Simulation summary

| crystal | space group | system | functional | remark | result |
|---|---|---|---|---|---|
| Ag2 Al2 S1 Te3 | C2 | temperature: 300, mass of: Al, mass: 107.9 | Boltzmann equation in r2SCAN, with Al's mass set to 107.9 | - | Tr(κ_ph)/3 at T = 300 K from the phonon Boltzmann equation at the r2SCAN level, with one atomic species assigned a different mass 1.16 W/mK; maximum directional κ_L at 300 K from the r2SCAN phonon Boltzmann transport equation with one element's mass modified 1.32 W/mK; lowest directional κ_L at 300 K (r2SCAN, phonon BTE, mass of one element altered) 1.00 W/mK; lattice thermal conductivity anisotropy κ_max/κ_min at 300 K with one element's mass changed (BTE, r2SCAN) 1.32; r2SCAN BTE isotope-pure κ_ph at T = 300 K, averaged over directions, with one element assigned a different mass 1.17 W/mK; mean phonon Γ/ω at 300 K (r2SCAN BTE, atomic mass of one species altered) 3.57 % |
| chalcopyrite BeSnAs2 | - | temperature: 300, mass of: Be, mass: 24.3 | Boltzmann equation in r2SCAN+rVV10, with Be's mass set to 24.3 | - | Tr(κ_ph)/3 at T = 300 K from the phonon Boltzmann equation at the r2SCAN level, with one atomic species assigned a different mass 23.42 W/mK; maximum directional κ_L at 300 K from the r2SCAN phonon Boltzmann transport equation with one element's mass modified 24.46 W/mK; lowest directional κ_L at 300 K (r2SCAN, phonon BTE, mass of one element altered) 21.33 W/mK; lattice thermal conductivity anisotropy κ_max/κ_min at 300 K with one element's mass changed (BTE, r2SCAN) 1.15; r2SCAN BTE isotope-pure κ_ph at T = 300 K, averaged over directions, with one element assigned a different mass 24.67 W/mK; mean phonon Γ/ω at 300 K (r2SCAN BTE, atomic mass of one species altered) 0.37 % |
| Au2 Mg1 O4 Pt1 | P2/m | temperature: 300, grain: 20, mass of: Mg, mass: 195.1 | Boltzmann equation in r2SCAN, with Mg's mass set to 195.1 | - | Tr(κ_ph)/3 at T = 300 K from the phonon Boltzmann equation at the r2SCAN level, with one atomic species assigned a different mass 18.86 W/mK; maximum directional κ_L at 300 K from the r2SCAN phonon Boltzmann transport equation with one element's mass modified 24.39 W/mK; lowest directional κ_L at 300 K (r2SCAN, phonon BTE, mass of one element altered) 10.78 W/mK; lattice thermal conductivity anisotropy κ_max/κ_min at 300 K with one element's mass changed (BTE, r2SCAN) 2.26; r2SCAN BTE isotope-pure κ_ph at T = 300 K, averaged over directions, with one element assigned a different mass 19.73 W/mK; mean phonon Γ/ω at 300 K (r2SCAN BTE, atomic mass of one species altered) 0.65 % |
| ordered ZnTe0.5S0.5 | R3m | temperature: 300, grain: 20, mass of: Zn, mass: 24.3 | Boltzmann equation in r2SCAN+rVV10, with Zn's mass set to 24.3 | - | Tr(κ_ph)/3 at T = 300 K from the phonon Boltzmann equation at the r2SCAN level, with one atomic species assigned a different mass 13.36 W/mK; maximum directional κ_L at 300 K from the r2SCAN phonon Boltzmann transport equation with one element's mass modified 14.47 W/mK; lowest directional κ_L at 300 K (r2SCAN, phonon BTE, mass of one element altered) 11.13 W/mK; lattice thermal conductivity anisotropy κ_max/κ_min at 300 K with one element's mass changed (BTE, r2SCAN) 1.30; r2SCAN BTE isotope-pure κ_ph at T = 300 K, averaged over directions, with one element assigned a different mass 14.06 W/mK; mean phonon Γ/ω at 300 K (r2SCAN BTE, atomic mass of one species altered) 1.40 % |
| HgCdTe2 | R3m | temperature: 300, mass of: Hg, mass: 112.4 | Boltzmann equation in r2SCAN+rVV10, with Hg's mass set to 112.4 | - | Tr(κ_ph)/3 at T = 300 K from the phonon Boltzmann equation at the r2SCAN level, with one atomic species assigned a different mass 1.37 W/mK; maximum directional κ_L at 300 K from the r2SCAN phonon Boltzmann transport equation with one element's mass modified 1.39 W/mK; lowest directional κ_L at 300 K (r2SCAN, phonon BTE, mass of one element altered) 1.36 W/mK; lattice thermal conductivity anisotropy κ_max/κ_min at 300 K with one element's mass changed (BTE, r2SCAN) 1.02; r2SCAN BTE isotope-pure κ_ph at T = 300 K, averaged over directions, with one element assigned a different mass 1.38 W/mK; mean phonon Γ/ω at 300 K (r2SCAN BTE, atomic mass of one species altered) 6.60 % |
| Bi1 O5 P1 | P2_12_12_1 | temperature: 300, mass of: Bi, mass: 121.8 | Boltzmann equation in r2SCAN, with Bi's mass set to 121.8 | - | Tr(κ_ph)/3 at T = 300 K from the phonon Boltzmann equation at the r2SCAN level, with one atomic species assigned a different mass 3.87 W/mK; maximum directional κ_L at 300 K from the r2SCAN phonon Boltzmann transport equation with one element's mass modified 5.01 W/mK; lowest directional κ_L at 300 K (r2SCAN, phonon BTE, mass of one element altered) 2.92 W/mK; lattice thermal conductivity anisotropy κ_max/κ_min at 300 K with one element's mass changed (BTE, r2SCAN) 1.72; r2SCAN BTE isotope-pure κ_ph at T = 300 K, averaged over directions, with one element assigned a different mass 3.89 W/mK; mean phonon Γ/ω at 300 K (r2SCAN BTE, atomic mass of one species altered) 1.70 % |
| K2PtO2 | Immm | temperature: 300, mass of: Pt, mass: 106.4 | Boltzmann equation in r2SCAN+rVV10, with Pt's mass set to 106.4 | - | Tr(κ_ph)/3 at T = 300 K from the phonon Boltzmann equation at the r2SCAN level, with one atomic species assigned a different mass 14.11 W/mK; maximum directional κ_L at 300 K from the r2SCAN phonon Boltzmann transport equation with one element's mass modified 31.74 W/mK; lowest directional κ_L at 300 K (r2SCAN, phonon BTE, mass of one element altered) 4.46 W/mK; lattice thermal conductivity anisotropy κ_max/κ_min at 300 K with one element's mass changed (BTE, r2SCAN) 7.11; r2SCAN BTE isotope-pure κ_ph at T = 300 K, averaged over directions, with one element assigned a different mass 14.25 W/mK; mean phonon Γ/ω at 300 K (r2SCAN BTE, atomic mass of one species altered) 1.53 % |
| ScNbPd2Sn2 | R3m | temperature: 300, mass of: Pd, mass: 58.7 | Boltzmann equation in r2SCAN, with Pd's mass set to 58.7 | - | Tr(κ_ph)/3 at T = 300 K from the phonon Boltzmann equation at the r2SCAN level, with one atomic species assigned a different mass 12.56 W/mK; maximum directional κ_L at 300 K from the r2SCAN phonon Boltzmann transport equation with one element's mass modified 13.23 W/mK; lowest directional κ_L at 300 K (r2SCAN, phonon BTE, mass of one element altered) 11.22 W/mK; lattice thermal conductivity anisotropy κ_max/κ_min at 300 K with one element's mass changed (BTE, r2SCAN) 1.18; r2SCAN BTE isotope-pure κ_ph at T = 300 K, averaged over directions, with one element assigned a different mass 12.85 W/mK; mean phonon Γ/ω at 300 K (r2SCAN BTE, atomic mass of one species altered) 0.67 % |
| Ag4 Bi2 O5 | Pnna | temperature: 300, mass of: O, mass: 1.0 | Boltzmann equation in r2SCAN, with O's mass set to 1 | - | Tr(κ_ph)/3 at T = 300 K from the phonon Boltzmann equation at the r2SCAN level, with one atomic species assigned a different mass 0.95 W/mK; maximum directional κ_L at 300 K from the r2SCAN phonon Boltzmann transport equation with one element's mass modified 1.19 W/mK; lowest directional κ_L at 300 K (r2SCAN, phonon BTE, mass of one element altered) 0.82 W/mK; lattice thermal conductivity anisotropy κ_max/κ_min at 300 K with one element's mass changed (BTE, r2SCAN) 1.45; r2SCAN BTE isotope-pure κ_ph at T = 300 K, averaged over directions, with one element assigned a different mass 0.96 W/mK; mean phonon Γ/ω at 300 K (r2SCAN BTE, atomic mass of one species altered) 5.57 % |
| Cu1 Ga1 Te4 Zn2 | I-42m | temperature: 300, mass of: Zn, mass: 112.4 | Boltzmann equation in r2SCAN+rVV10, with Zn's mass set to 112.4 | - | Tr(κ_ph)/3 at T = 300 K from the phonon Boltzmann equation at the r2SCAN level, with one atomic species assigned a different mass 9.82 W/mK; maximum directional κ_L at 300 K from the r2SCAN phonon Boltzmann transport equation with one element's mass modified 10.03 W/mK; lowest directional κ_L at 300 K (r2SCAN, phonon BTE, mass of one element altered) 9.39 W/mK; lattice thermal conductivity anisotropy κ_max/κ_min at 300 K with one element's mass changed (BTE, r2SCAN) 1.07; r2SCAN BTE isotope-pure κ_ph at T = 300 K, averaged over directions, with one element assigned a different mass 10.08 W/mK; mean phonon Γ/ω at 300 K (r2SCAN BTE, atomic mass of one species altered) 1.17 % |
| ilmenite NaSbO3 | - | temperature: 300, mass of: Na, mass: 54.9 | Boltzmann equation in r2SCAN, with Na's mass set to 54.9 | - | Tr(κ_ph)/3 at T = 300 K from the phonon Boltzmann equation at the r2SCAN level, with one atomic species assigned a different mass 7.38 W/mK; maximum directional κ_L at 300 K from the r2SCAN phonon Boltzmann transport equation with one element's mass modified 9.50 W/mK; lowest directional κ_L at 300 K (r2SCAN, phonon BTE, mass of one element altered) 3.14 W/mK; lattice thermal conductivity anisotropy κ_max/κ_min at 300 K with one element's mass changed (BTE, r2SCAN) 3.03; r2SCAN BTE isotope-pure κ_ph at T = 300 K, averaged over directions, with one element assigned a different mass 7.40 W/mK; mean phonon Γ/ω at 300 K (r2SCAN BTE, atomic mass of one species altered) 1.67 % |
| Be1 Hg1 Te2 | I-42d | temperature: 300, mass of: Hg, mass: 112.4 | Boltzmann equation in r2SCAN, with Hg's mass set to 112.4 | - | Tr(κ_ph)/3 at T = 300 K from the phonon Boltzmann equation at the r2SCAN level, with one atomic species assigned a different mass 2.48 W/mK; maximum directional κ_L at 300 K from the r2SCAN phonon Boltzmann transport equation with one element's mass modified 2.62 W/mK; lowest directional κ_L at 300 K (r2SCAN, phonon BTE, mass of one element altered) 2.20 W/mK; lattice thermal conductivity anisotropy κ_max/κ_min at 300 K with one element's mass changed (BTE, r2SCAN) 1.19; r2SCAN BTE isotope-pure κ_ph at T = 300 K, averaged over directions, with one element assigned a different mass 2.50 W/mK; mean phonon Γ/ω at 300 K (r2SCAN BTE, atomic mass of one species altered) 2.04 % |
| Cu1 Ga1 S4 Sn1 | I-4 | temperature: 300, mass of: Sn, mass: 70.0 | Boltzmann equation in r2SCAN, with Sn's mass set to 70 | - | Tr(κ_ph)/3 at T = 300 K from the phonon Boltzmann equation at the r2SCAN level, with one atomic species assigned a different mass 9.63 W/mK; maximum directional κ_L at 300 K from the r2SCAN phonon Boltzmann transport equation with one element's mass modified 11.58 W/mK; lowest directional κ_L at 300 K (r2SCAN, phonon BTE, mass of one element altered) 8.65 W/mK; lattice thermal conductivity anisotropy κ_max/κ_min at 300 K with one element's mass changed (BTE, r2SCAN) 1.34; r2SCAN BTE isotope-pure κ_ph at T = 300 K, averaged over directions, with one element assigned a different mass 9.77 W/mK; mean phonon Γ/ω at 300 K (r2SCAN BTE, atomic mass of one species altered) 1.70 % |
| O1 V8 | P4_2/mnm | temperature: 300, mass of: O, mass: 157.0 | Boltzmann equation in r2SCAN, with O's mass set to 157 | without scattering by electrons; metallic, and in good metals electrons carry most of the heat; the lattice part leaves out scattering by electrons, so may be too high | Tr(κ_ph)/3 at T = 300 K from the phonon Boltzmann equation at the r2SCAN level, with one atomic species assigned a different mass 18.43 W/mK; maximum directional κ_L at 300 K from the r2SCAN phonon Boltzmann transport equation with one element's mass modified 27.23 W/mK; lowest directional κ_L at 300 K (r2SCAN, phonon BTE, mass of one element altered) 14.03 W/mK; lattice thermal conductivity anisotropy κ_max/κ_min at 300 K with one element's mass changed (BTE, r2SCAN) 1.94; r2SCAN BTE isotope-pure κ_ph at T = 300 K, averaged over directions, with one element assigned a different mass 18.46 W/mK; a-axis lattice thermal conductivity κ_lat at 300 K with mass substitution on one element (r2SCAN, phonon BTE) 14.03 W/mK |
| Nb2 Se9 | P-1 | temperature: 300, mass of: Nb, mass: 180.9 | Boltzmann equation in r2SCAN+rVV10, with Nb's mass set to 180.9 | - | Tr(κ_ph)/3 at T = 300 K from the phonon Boltzmann equation at the r2SCAN level, with one atomic species assigned a different mass 1.42 W/mK; maximum directional κ_L at 300 K from the r2SCAN phonon Boltzmann transport equation with one element's mass modified 3.07 W/mK; lowest directional κ_L at 300 K (r2SCAN, phonon BTE, mass of one element altered) 0.49 W/mK; lattice thermal conductivity anisotropy κ_max/κ_min at 300 K with one element's mass changed (BTE, r2SCAN) 6.29; r2SCAN BTE isotope-pure κ_ph at T = 300 K, averaged over directions, with one element assigned a different mass 1.42 W/mK; mean phonon Γ/ω at 300 K (r2SCAN BTE, atomic mass of one species altered) 2.76 % |
| Ag1 N2 P1 | I-42d | temperature: 300, mass of: Ag, mass: 63.5 | Boltzmann equation in r2SCAN+rVV10, with Ag's mass set to 63.5 | - | Tr(κ_ph)/3 at T = 300 K from the phonon Boltzmann equation at the r2SCAN level, with one atomic species assigned a different mass 14.13 W/mK; maximum directional κ_L at 300 K from the r2SCAN phonon Boltzmann transport equation with one element's mass modified 14.16 W/mK; lowest directional κ_L at 300 K (r2SCAN, phonon BTE, mass of one element altered) 14.12 W/mK; lattice thermal conductivity anisotropy κ_max/κ_min at 300 K with one element's mass changed (BTE, r2SCAN) 1.00; r2SCAN BTE isotope-pure κ_ph at T = 300 K, averaged over directions, with one element assigned a different mass 14.17 W/mK; mean phonon Γ/ω at 300 K (r2SCAN BTE, atomic mass of one species altered) 1.50 % |